Calculated properties

| Formula | Symmetry | System | lab value | Method | Remark | Ionization energy [eV] |
|---|---|---|---|---|---|---|
| sodium aluminum dioxide (NaAlO2) | Pna21 | (0 1 0) slab, 10.6-Å-thick slab | - | DFT (PBE) | - | 5.66 |
| Cd3Se2S | Cmc21 | (010) surface, 3.7 Å film | - | HSE06@PBE | - | 6.26 |
| In3PAs2 | P3m1 | (11-20) slab, 8.5-Å-thick slab | - | r2SCAN+rVV10 | - | 5.26 |
| Sn3ZnO4 | Pmm2 | two-dimensional structure, number of layers: 3 | - | DFT-LDA | doubtful | 4.10 |
| InGaP2 | Pmn21 | (1 0 0) slab, 6.0-Å-thick slab | - | DFT (PBE) | - | 5.53 |
| Hf3TiO8 | Immm | (0 1 0) slab, 10.0-Å-thick slab | - | DFT (PBEsol) | - | 7.43 |
| Mo3S4Se2 | - | neutral sulfur-on-selenium antisite defect (site 2 of 2) in a sheet, 27 atoms/cell | - | DFT-LDA | doubtful | 5.78 |
| InGaAlP3 | Cm | (0 1 0) slab, 5.9-Å-thick slab | - | DFT (PBE) | - | 5.45 |
| In3Ga2P4As | Imm2 | (0 1 0) slab, 8.1-Å-thick slab | - | DFT (PBEsol) | - | 5.03 |
| Cu2InGaO4 | P-3m1 | (11-20) surface, 8.0 Å film | - | revPBE+D3(BJ) | - | 4.51 |
| WSSe | - | neutral tungsten vacancy in a sheet, 36 atoms/cell | - | DFT-LDA | doubtful | 5.15 |
| InScS3 | P63/mmc | (10-10) slab, 14.4-Å-thick slab | - | DFT (PBE) | - | 5.59 |
| InCu3O2 | R-3m | (0001) slab, 9.8-Å-thick slab | - | RPBE | - | 4.30 |
| InAlSb2 | R3m | (11-20) slab, 4.5-Å-thick slab | - | DFT (PBE) | - | 4.98 |
| SnGe3Te4 | Cm | (010) surface, 8.4 Å film | - | HSE06 hybrid DFT | - | 4.76 |
| MgCdSe2 | P3m1 | (11-20) slab, 4.3-Å-thick slab | - | PBE+D3 | - | 6.18 |
| CdZnS2 | R3m | (11-20) slab, 11.8-Å-thick slab | - | r2SCAN meta-GGA | - | 6.24 |
| β-trisilicon tetranitride | - | (0001) slab, 4.4-Å-thick slab | - | revPBE | - | 5.58 |
| In4AlAs2Sb3 | Cm | (0 1 0) slab, 4.5-Å-thick slab | - | DFT (PBEsol) | - | 5.01 |
| chalcopyrite magnesium silicon nitride | I-42d | (1 1 0) slab, 14.7-Å-thick slab | - | DFT (PBEsol) | - | 5.37 |
| WZ indium monoarsenide | - | (10-10) slab, 14.9-Å-thick slab | InAs (F-43m): ionisation energy 5.31 eV (photothreshold) | DFT (PBEsol) | - | 4.85 |
| wurtzite GaP | P63mc | (10-10) surface, 6.7 Å film | GaP (F-43m): ionisation energy 5.86 eV | DFT (PBE) | - | 5.34 |
| Cd2Zn3S4Se | R3m | (11-20) slab, 5.9-Å-thick slab | - | DFT (PBEsol) | - | 5.87 |
| orthorhombic sodium borofluoride | - | (0 0 1) slab, 6.9-Å-thick slab | - | r2SCAN meta-GGA | - | 9.77 |